DFT results

| Compound | Case | Theory | Remark | Base-10 logarithm of the desorption rate constant in s⁻¹ at 200 °C | Base-10 logarithm of the desorption rate constant in s⁻¹ at 300 °C | Base-10 logarithm of the desorption rate constant in s⁻¹ at 400 °C |
|---|---|---|---|---|---|---|
| CH3CH(CH3)NCH2/CoSi2(111) (Si-terminated) | - | detailed balance with unit sticking on r2SCAN+rVV10//rev-vdW-DF2 | the same calculation in rev-vdW-DF2 missed its lab check on binding energies | 0.5 | 3.6 | 5.8 |
| cymene adsorbed on Ru(10-11) | cymene: p-cymene | detailed balance with unit sticking on optB88-vdW//rev-vdW-DF2 | the same calculation in rev-vdW-DF2 missed its lab check on binding energies | -10.9 | -5.6 | -1.9 |
| SiClI3 adsorbed on the Co/Si termination of CoSi(100) | - | detailed balance with unit sticking on RPBE//rev-vdW-DF2 | the same calculation in rev-vdW-DF2 missed its lab check on binding energies; an adsorbate has partly split | 4.7 | 6.9 | 8.3 |
| adsorbed SiCl4 on Si-terminated C54-TiSi2(111) | - | detailed balance with unit sticking on optB88-vdW//rev-vdW-DF2 | the same calculation in rev-vdW-DF2 missed its lab check on binding energies | 11.1 | 11.8 | 12.2 |
| TaCl3/TaSi2(10-12) (Si-terminated) | - | detailed balance with unit sticking on RPBE//rev-vdW-DF2 | the same calculation in rev-vdW-DF2 missed its lab check on binding energies; the surface itself rearranges; may be bound too weakly, as this method favours another spin | -13.0 | -7.7 | -4.0 |
| MoBr3 adsorbed on the (110) facet of tetragonal-phase MoSi2 terminated by molybdenum and silicon | - | detailed balance with unit sticking on optB88-vdW//rev-vdW-DF2 | the same calculation in rev-vdW-DF2 missed its lab check on binding energies | -34.7 | -25.5 | -19.0 |
| Ir(111) with adsorbed N2 | - | detailed balance with unit sticking on rev-vdW-DF2 | this method missed its lab check on binding energies | 9.5 | 10.5 | 11.2 |
| adsorbed C2H2 on ε-TaN(10-11) (N termination) | - | detailed balance with unit sticking on rev-vdW-DF2 | this method missed its lab check on binding energies | -21.1 | -14.5 | -9.8 |
| Al(hfac)(CH3)2 adsorbed on Rh(211) | hfac: hexafluoroacetylacetonate | detailed balance with unit sticking on r2SCAN+rVV10//rev-vdW-DF2 | the same calculation in rev-vdW-DF2 missed its lab check on binding energies; some starts fell apart, so it may be short-lived; the slab's lower magnetic state isn't used | -17.3 | -10.8 | -6.3 |
| Pt(111) with adsorbed HCHO | - | detailed balance with unit sticking on rev-vdW-DF2 | this method missed its lab check on binding energies | 10.7 | 11.8 | 12.5 |
| AlCpI2 adsorbed on Al-terminated θ-CuAl2(001) | - | detailed balance with unit sticking on r2SCAN+rVV10//rev-vdW-DF2 | the same calculation in rev-vdW-DF2 missed its lab check on binding energies; an adsorbate has partly split | -3.4 | 0.1 | 2.5 |
| SiH3Br adsorbed on Si-terminated ZrSi2(021) (axes c < a < b) | - | detailed balance with unit sticking on r2SCAN+rVV10//rev-vdW-DF2 | the same calculation in rev-vdW-DF2 missed its lab check on binding energies | 10.9 | 11.8 | 12.3 |
| cyclo[CH(SiH3)CHCHCHCH] adsorbed on δ-phase Ni2Si(100) with Ni termination (axes b < a < c) | - | detailed balance with unit sticking on rev-vdW-DF2 | this method missed its lab check on binding energies | -13.2 | -7.5 | -3.5 |
| MoI3 adsorbed on Mo(321) | - | detailed balance with unit sticking on rev-vdW-DF2 | this method missed its lab check on binding energies; a bond is so stretched that an adsorbate may be little more than its pieces; some starts fell apart, so it may be short-lived | -69.3 | -54.0 | -43.4 |
| SiF2 adsorbate on a Ni/Si-terminated NiSi(010) slab (bulk axes b < a < c) | - | detailed balance with unit sticking on r2SCAN+rVV10//rev-vdW-DF2 | the same calculation in rev-vdW-DF2 missed its lab check on binding energies; some starts fell apart, so it may be short-lived | -11.0 | -6.2 | -2.8 |
| atomic Br adsorbed on Si-terminated NbSi2(10-12) | - | detailed balance with unit sticking on optB88-vdW//rev-vdW-DF2 | the same calculation in rev-vdW-DF2 missed its lab check on binding energies | -19.7 | -13.8 | -9.6 |
| NO on Ru/Si-terminated RuSi(110) (CsCl prototype) | - | detailed balance with unit sticking on optB88-vdW//rev-vdW-DF2 | the same calculation in rev-vdW-DF2 missed its lab check on binding energies | -4.0 | -0.5 | 1.9 |
| Al(EtCp)I2 adsorbed on Al/Ir-terminated IrAl(110) | - | detailed balance with unit sticking on RPBE//rev-vdW-DF2 | the same calculation in rev-vdW-DF2 missed its lab check on binding energies | 3.8 | 6.5 | 8.4 |
| Co(0001) with adsorbed SiCl(CH3)3 | - | detailed balance with unit sticking on rev-vdW-DF2 | this method missed its lab check on binding energies | 10.6 | 11.5 | 12.0 |
| W(110) with adsorbed W(CO)6 | - | detailed balance with unit sticking on optB88-vdW//rev-vdW-DF2 | the same calculation in rev-vdW-DF2 missed its lab check on binding energies | 12.3 | 13.0 | 13.5 |
| adsorbed O2 on the Si-terminated (011) facet of IrSi (axes chosen so that b < a < c) | - | detailed balance with unit sticking on optB88-vdW//rev-vdW-DF2 | the same calculation in rev-vdW-DF2 missed its lab check on binding energies; some starts fell apart, so it may be short-lived | -8.1 | -3.9 | -0.9 |
| Al(CH3CH(CH3)O)I2 adsorbed on Al-terminated Al3Ti(110) | - | detailed balance with unit sticking on rev-vdW-DF2 | this method missed its lab check on binding energies | -11.7 | -6.4 | -2.8 |
| CH3CHNCH3 adsorbed on the Al/Sc termination of Al3Sc(111) | - | detailed balance with unit sticking on r2SCAN+rVV10//rev-vdW-DF2 | the same calculation in rev-vdW-DF2 missed its lab check on binding energies | -1.8 | 1.7 | 4.1 |
| adsorbed CH3I on the Si-terminated (011) facet of PtSi (axes chosen so that b < a < c) | - | detailed balance with unit sticking on rev-vdW-DF2 | this method missed its lab check on binding energies | 9.7 | 10.5 | 11.0 |
| CH3NCCH2 on Si-terminated RhSi(011) in the MnP structure, indexed with b < a < c | - | detailed balance with unit sticking on rev-vdW-DF2 | this method missed its lab check on binding energies | -4.3 | -0.3 | 2.5 |
| Cu(111) with adsorbed (CH3)2NNH2 | - | detailed balance with unit sticking on r2SCAN+rVV10//rev-vdW-DF2 | the same calculation in rev-vdW-DF2 missed its lab check on binding energies | 5.6 | 7.6 | 9.0 |
| Ta(CH3O)5/Al3Ta(110) (Al-terminated) | - | detailed balance with unit sticking on optB88-vdW//rev-vdW-DF2 | the same calculation in rev-vdW-DF2 missed its lab check on binding energies; some starts fell apart, so it may be short-lived | -16.4 | -10.0 | -5.5 |
| CH3CH2CH3/γ-TiAl(110) (Al-terminated) | - | detailed balance with unit sticking on r2SCAN+rVV10//rev-vdW-DF2 | the same calculation in rev-vdW-DF2 missed its lab check on binding energies; the slab's lower magnetic state isn't used | 12.7 | 13.0 | 13.2 |
| HF/β-Mo2N(001) (mixed Mo/N termination) | - | detailed balance with unit sticking on rev-vdW-DF2 | this method missed its lab check on binding energies | 9.6 | 10.4 | 11.0 |
| HN(CH3)2 adsorbed on the Si/Ti termination of Ti5Si3(0001) | - | detailed balance with unit sticking on optB88-vdW//rev-vdW-DF2 | the same calculation in rev-vdW-DF2 missed its lab check on binding energies; the program warned about an electronic state | 2.3 | 4.8 | 6.5 |
| HN(CH3)2 adsorbed on N/Ti-terminated TiN(100) | - | detailed balance with unit sticking on optB88-vdW//rev-vdW-DF2 | the same calculation in rev-vdW-DF2 missed its lab check on binding energies | 5.9 | 7.7 | 9.0 |